First-principles data

According to HSE06@PBE, MgAg2SiS4 in I-4 (+4.5% biaxial strain in the (001) plane, other dimensions held) has a calculated smallest direct gap of 2.861 eV. At the DFT-PBE level, Pd2Ni2GeSi3 in Pm (-1% biaxial strain in the (001) plane) shows a lattice constant a of 5.426 Å, a lattice constant b of 3.415 Å, a lattice constant c of 6.029 Å, a density of 7.239 g/cm³, a mean distance to the nearest neighbour of 2.355 Å and a shortest distance from Ge to its first shell of neighbours of 2.417 Å.